DFT results

GeNZr<sub>3</sub> (#63); LDA (remark: doubtful: it includes the strain energy of another functional's geometry); enthalpy of formation: -1.40 eV atom⁻¹
Al<sub>6</sub>AsN<sub>5</sub> (#157); SevenNet-l3i5 (machine-learned potential); enthalpy of formation: -1.08 eV atom⁻¹
vanadium monotelluride (VTe) (#63); PET-OMat-S (machine-learned potential) (remark: doubtful: it relaxed to a cell whose proportions differ from the given one's by over 8%); enthalpy of formation: -0.21 eV atom⁻¹
Co<sub>4</sub>Ge<sub>3</sub>Hf<sub>6</sub>Si<sub>3</sub> (#38); BEEF-vdW (remark: doubtful: it includes the strain energy of another functional's geometry); enthalpy of formation: -0.70 eV atom⁻¹
V3RhGaTe8 (R3m); r²SCAN (remark: doubtful: it includes the strain energy of another functional's geometry); enthalpy of formation: -0.41 eV atom⁻¹
Ba2Zn2As2O (I4/mmm); MACE-MPA-0 (machine-learned potential); enthalpy of formation: -0.96 eV atom⁻¹
MgP<sub>2</sub>Tl<sub>2</sub> (#194); AM05; enthalpy of formation: -0.01 eV atom⁻¹
Co<sub>3</sub>Mo<sub>2</sub>Si Laves phase; PET-OMat-S (machine-learned potential); enthalpy of formation: -0.33 eV atom⁻¹
Cd<sub>2</sub>MgSe<sub>3</sub> (#71); HSE06; enthalpy of formation: -0.85 eV atom⁻¹
Ca<sub>2</sub>MgO<sub>3</sub> (#71); HSE06; enthalpy of formation: -2.84 eV atom⁻¹
cubic Laves phase Pt<sub>2</sub>Pu; LDA; enthalpy of formation: -0.87 eV atom⁻¹; vs observed: formation enthalpy -190 kJ/mol (298 K, Knudsen effusion mass spectrometry)
Ge<sub>11</sub>Si<sub>2</sub>Sn (#160); SOGGA (remark: doubtful: it includes the strain energy of another functional's geometry); enthalpy of formation: 0.03 eV atom⁻¹
Y2HfZrZn12 (P-6m2); rSCAN (remark: doubtful: it includes the strain energy of another functional's geometry); enthalpy of formation: -0.29 eV atom⁻¹
BaLiLuTe<sub>3</sub> (#11); PBEsol; enthalpy of formation: -1.40 eV atom⁻¹
La<sub>2</sub>SiZn<sub>3</sub> (#69); r²SCAN; enthalpy of formation: -0.53 eV atom⁻¹
AlCo<sub>4</sub>Fe<sub>2</sub>In (#129); PBEsol; enthalpy of formation: -0.14 eV atom⁻¹
Co<sub>3</sub>Hf<sub>2</sub>Zn (#164); SevenNet-0 (machine-learned potential); enthalpy of formation: -0.36 eV atom⁻¹
AlIn<sub>5</sub>P<sub>4</sub>Sb<sub>2</sub> (#25); PET-OMat-S (machine-learned potential); enthalpy of formation: -0.19 eV atom⁻¹
K<sub>3</sub>O<sub>4</sub>Sb (#44); PBEsol; enthalpy of formation: -1.55 eV atom⁻¹
copper germanide (Cu<sub>3</sub>Ge) (#194); AM05 (remark: doubtful: it includes the strain energy of another functional's geometry); enthalpy of formation: -0.05 eV atom⁻¹
N<sub>6</sub>TiW<sub>5</sub> (#156); SCAN (remark: doubtful: it includes the strain energy of another functional's geometry); enthalpy of formation: -0.30 eV atom⁻¹
AlCo<sub>3</sub>Ga<sub>2</sub> (#139), ordered I4/mmm structure with 56% unlike-atom pairs; PBEsol; enthalpy of formation: -0.44 eV atom⁻¹
AlGa<sub>3</sub>N<sub>4</sub> (#8); SevenNet-0+D3(BJ) (machine-learned potential); enthalpy of formation: -0.85 eV atom⁻¹
CaFeO<sub>6</sub>Sc<sub>2</sub> (#148); HSE06; enthalpy of formation: -2.74 eV atom⁻¹
S<sub>5</sub>Si<sub>6</sub> (#12); TM (remark: doubtful: it includes the strain energy of another functional's geometry); enthalpy of formation: -0.01 eV atom⁻¹
Ti2Cr2C3N (R-3m); r²SCAN; enthalpy of formation: -0.65 eV atom⁻¹
Cu<sub>3</sub>Ni (#25); HSE06 (remark: doubtful: it includes the strain energy of another functional's geometry); enthalpy of formation: 0.08 eV atom⁻¹
C4H9PO4S (Pc); r2SCAN+D3(BJ); enthalpy of formation: -0.51 eV atom⁻¹
C<sub>14</sub>H<sub>14</sub>N<sub>4</sub>Se<sub>6</sub> (#2); r2SCAN+D3(BJ); enthalpy of formation: 0.04 eV atom⁻¹
B<sub>3</sub>N (#65); r2SCAN+rVV10; enthalpy of formation: 0.53 eV atom⁻¹
Cl<sub>6</sub>FeMg (#148); r²SCAN; enthalpy of formation: -1.18 eV atom⁻¹
Ge3Sn4 (P-3m1); RPA@r2SCAN; enthalpy of formation: 0.25 eV atom⁻¹